DFT results

According to rev-vdW-DF2, an As dopant on a S site (next to 3 Pb and 2 Sn) in Pb₃SnS₄ (#38) (1 of 12 replaced) (remark: doubtful: the moment doesn't fit the electron count, so bands are partly filled on this k-mesh) has a net spin moment of the cell of 0.501 μB and a largest spin moment on one atom of 0.066 μB.

According to r2SCAN, the neutral Zr vacancy (4-fold site) in Zr₃PbO₈ (#121) (24-atom host supercell) has a net spin moment of the cell of 4 μB and a largest spin moment on one atom of 0.808 μB.

At the B1WC level, a Zn dopant on a Sb site (site 3 of 3) in ScGeSb₃Te₇ (#156) (1 of 9 replaced) (remark: doubtful) shows a net spin moment of the cell of 0.500 μB and a largest spin moment on one atom of 0.099 μB.

At the r2SCAN+rVV10 level, a Ti dopant on an Y site (site 2 of 4) in Y₆PdNi (#26) (1 of 24 replaced) (remark: doubtful: the moment doesn't fit the electron count, so bands are partly filled on this k-mesh) shows a net spin moment of the cell of 6.262 μB and a largest spin moment on one atom of 1.330 μB.

At the TM level, the neutral Sb vacancy in ordered InAs₀.₅Sb₀.₅ (#26) (32-atom host supercell) (remark: doubtful: the moment doesn't fit the electron count, so bands are partly filled on this k-mesh) shows a net spin moment of the cell of 0.747 μB and a largest spin moment on one atom of 0.129 μB.

At the r2SCAN level, the neutral Mg vacancy in ordered Mg₀.₂₅Zn₀.₇₅O (#139) (40-atom host supercell) (remark: doubtful) shows a net spin moment of the cell of 0.410 μB and a largest spin moment on one atom of 0.044 μB.

At the r2SCAN level, neutral interstitial Rh in Cs₃RhF₆ (#148) (30-atom host supercell) shows a net spin moment of the cell of 1 μB and a largest spin moment on one atom of 0.970 μB.

According to r2SCAN+D3(BJ), a Mn dopant on an In site (site 1 of 2) in ε-indium(II) selenide (1 of 16 replaced) has a net spin moment of the cell of 4 μB and a largest spin moment on one atom of 4.209 μB.

According to PBEsol, Fe substituting for Si in ilmenite-type ZnSiO3 (R-3) (1 in 8) has a net spin moment of the cell of 2 μB and a largest spin moment on one atom of 1.592 μB.

According to LDA, a Cd dopant on an In site in ordered YSc₀.₅In₀.₅N₂ (#25) (1 of 4 replaced) (remark: doubtful) has a net spin moment of the cell of 0.376 μB and a largest spin moment on one atom of 0.071 μB.

According to r2SCAN+rVV10, a Hf dopant on a Cu site in copper(II) molybdate-III (1 of 4 replaced) (remark: not the ground state) has a net spin moment of the cell of 1 μB and a largest spin moment on one atom of 0.329 μB.

According to r2SCAN, the neutral At vacancy (site 3 of 3) in Li₃LaAt₆ (#5) (30-atom host supercell) has a net spin moment of the cell of 1 μB and a largest spin moment on one atom of 0.314 μB.

At the AM05 level, a F dopant on a N site (site 4 of 8) in ZnN₆ (#5) (2.78% F doping) shows a net spin moment of the cell of 2 μB and a largest spin moment on one atom of 0.926 μB.

At the PBEsol level, a Sb dopant on a Se site (site 1 of 2) in ordered AgGaSe₁.₅Te₀.₅ (#5) (1 of 12 replaced) (remark: doubtful) shows a net spin moment of the cell of 0.099 μB and a largest spin moment on one atom of 0.022 μB.

At the TM level, a vanadium dopant on a Si site (site 4 of 4) in silicon dioxide (SiO₂) (#5) (25% V doping) shows a net spin moment of the cell of 1 μB and a largest spin moment on one atom of 0.911 μB.

According to r2SCAN+rVV10, an Au dopant on a Fe site (next to 8 Fe) in D03-ordered triiron aluminide (1 of 24 replaced) (remark: doubtful) has a net spin moment of the cell of 57.13 μB.

At the PBEsol level, a Cd dopant on a Sn site in ilmenite zinc tin trioxide (1 of 8 replaced) shows a net spin moment of the cell of 2 μB and a largest spin moment on one atom of 0.203 μB.

At the AM05 level, a Pd dopant on an Al site (site 2 of 3) in aluminium tetraoxycarbide (Al₄CO₄) (#36) (1 of 24 replaced) shows a net spin moment of the cell of 1 μB and a largest spin moment on one atom of 0.508 μB.

According to r2SCAN, a neutral As-on-In antisite (site 5 of 6) in In₆N₄PAs (#156) (36-atom host supercell) (remark: doubtful) has a net spin moment of the cell of 0.315 μB and a largest spin moment on one atom of 0.051 μB.

At the PBEsol+SOC level, a Cd dopant on a Tl site in Tl₂ZrF₆ (#164) (1 of 6 replaced) shows a net spin moment of the cell of 0.998 μB, a largest spin moment on one atom of 0.367 μB and a largest orbital moment on one atom, in size of 0.001 μB.

According to r2SCAN+rVV10, a Cd dopant on a Lu site in Sr₂LuBiO₆ (#12) (1 of 4 replaced) has a net spin moment of the cell of 0.978 μB and a largest spin moment on one atom of 0.111 μB.

At the PBEsol level, Bi substituting for Te (site 4 of 5) in MgCd4Te5 (R3m) (1 in 20) (remark: doubtful: the moment doesn't fit the electron count, so bands are partly filled on this k-mesh) shows a net spin moment of the cell of 0.556 μB and a largest spin moment on one atom of 0.136 μB.

According to EV93, a Bi dopant on a Se site in yttrium selenide fluoride (YSeF) (#194) (1 of 18 replaced) has a net spin moment of the cell of 0.995 μB and a largest spin moment on one atom of 0.323 μB.

According to r2SCAN+D3(BJ), a Sb dopant on a Te site in Sr₂TeI₂ (#164) (1 of 7 replaced) has a net spin moment of the cell of 1 μB.

According to LDA, the neutral S vacancy (site 8 of 8) in ordered Hf₀.₅Zr₀.₂₅Ti₀.₂₅S₂ (#156) (36-atom host supercell) (remark: doubtful) has a net spin moment of the cell of 0.001 μB.

According to HSE12, a P dopant on a S site (site 2 of 2) in BaLaMn₂S₅ (#123) (1 of 20 replaced) (remark: not the ground state) has a net spin moment of the cell of 35 μB and a largest spin moment on one atom of 4.290 μB.

According to r2SCAN, neutral interstitial vanadium in RbCaVCl₆ (#149) (27-atom host supercell) has a net spin moment of the cell of 11 μB and a largest spin moment on one atom of 2.639 μB.

At the HLE16 level, a Te dopant on a Cu site (site 2 of 2) in kesterite CZGS (#82) (1 of 8 replaced) shows a net spin moment of the cell of 1 μB and a largest spin moment on one atom of 0.328 μB.

At the r2SCAN level, a Cr dopant on a Ni site in inverse spinel NFO (#74) (1 of 4 replaced) shows a net spin moment of the cell of 48 μB and a largest spin moment on one atom of 4.005 μB.

At the r2SCAN level, a neutral Tl vacancy (5-fold site) in Tl2Se2O5 (P1) (27-atom cell) shows a net spin moment of the cell of 1 μB and a largest spin moment on one atom of 0.252 μB.

At the BEEF-vdW level, a neutral Sc vacancy (site 2 of 2) in Sc3InAl2N6 (C2/m) (36-atom cell) (remark: doubtful: the moment doesn't fit the electron count, so bands are partly filled on this k-mesh) shows a net spin moment of the cell of 2.44 μB and a largest spin moment on one atom of 0.295 μB.

At the WC level, the neutral Ga vacancy (site 2 of 2) in NaAgGa₂S₄ (#82) (32-atom host supercell) shows a net spin moment of the cell of 2.986 μB and a largest spin moment on one atom of 0.343 μB.